Calculated properties

According to one-shot HSE06 on r²SCAN+rVV10 orbitals and geometries, a free-standing (010) film of 8 cation layers cut from antipolar orthorhombic (Pbca) Hf0.5Zr0.5O2 (indexed on a 10.0 × 5.2 × 5.1 Å cell, Hf and Zr in alternate planes, bare) (remark: not checked against measurements; the k-mesh can miss a band edge) has an E_vac − E_VBM at the surface with the higher E_vac of 9.08 eV, an ionization energy (IE) on the side with the lower vacuum energy of 8.10 eV, an electron affinity (E_vac − EC), higher-E_vac face of 4.42 eV, an EEA on the low-vacuum-level side of the slab of 3.45 eV and a calculated bandgap (counting any surface states) of 4.7 eV.
At the one-shot HSE06 on r²SCAN+rVV10 orbitals and geometries level, I41/amd TiO2 (anatase) as a freestanding (001) slab 6 cation layers thick (cell: 2×2, cell area: 57 Å², H2O uptake: 6 per face per cell) (remark: not checked against measurements; some molecules are loosely bound and turn easily; sensitive to the arrangement of H; the k-mesh can miss a band edge) shows an E_vac − E_VBM at the surface with the higher E_vac of 6.91 eV and an ionization energy (IE) on the side with the lower vacuum energy of 6.84 eV.
According to HSE06 on r²SCAN+rVV10 geometries, a free-standing (010) film of 6 cation layers cut from polar orthorhombic (Pca21) ZrO2 (polar axis c, with 3 H2O taken up on each face per 27 Å² cell) (remark: not checked against measurements; some molecules are loosely bound and turn easily; sensitive to the arrangement of H; the k-mesh can miss a band edge) has an energy from the valence band maximum to the vacuum level (average of both surfaces) of 7.21 eV, a χ (mean of both faces) of 1.60 eV and a calculated bandgap (counting any surface states) of 5.6 eV.
At the HSE06 on r²SCAN+rVV10 geometries level, a substrate-free HfO2 film 6 cation layers thick, cut parallel to the (100) plane of the monoclinic P21/c crystal (H2O adsorbed on both faces, 3 per 27 Å² on each) (remark: not checked against measurements; some molecules are loosely bound and turn easily; sensitive to the arrangement of H; the k-mesh can miss a band edge) shows an E_vac − E_VBM at the surface with the higher E_vac of 8.55 eV, an ionization energy (IE) on the side with the lower vacuum energy of 7.31 eV, an electron affinity (E_vac − EC), higher-E_vac face of 2.69 eV, an EEA on the low-vacuum-level side of the slab of 1.45 eV and a calculated bandgap (counting any surface states) of 5.9 eV.
At the r²SCAN+rVV10 level, a free-standing (-201) nanosheet of β-Ga2O3 (C2/m) containing 6 layers of cations (indexed on a 12.2 × 3.0 × 5.8 Å cell, 2×1 cell, with 2 × (O replaced by 2 F) on each face per 45 Å² cell) (remark: not checked against measurements; the k-mesh can miss a band edge) shows an energy from the valence band maximum to the vacuum level (average of both surfaces) of 8.53 eV, a χ (mean of both faces) of 5.29 eV and a calculated bandgap (counting any surface states) of 3.2 eV.
According to HSE06 on r²SCAN+rVV10 geometries, the 6-cation-layer CeO2(100) slab (fluorite, Fm-3m) in vacuum (H2O adsorbed on both faces, 2 per 29 Å² on each) (remark: not checked against measurements; sensitive to the arrangement of H; the k-mesh can miss a band edge) has an energy from the valence band maximum to the vacuum level (average of both surfaces) of 7.03 eV, a χ (mean of both faces) of 3.47 eV and a calculated bandgap (counting any surface states) of 3.6 eV.